[HISS] V_O + N near the interface of a-SiO2 on a-InGaZnO4 (model 2), 6.6 Å into the amorphous InGaZnO4 from interface 1 (remark: one site in one model; a metastable level in HSE06; the same calculation in HSE06 missed its lab check): thermodynamic charge-state transition energy (0/-1) measured from the valence band top of amorphous InGaZnO4 = 1.81 eV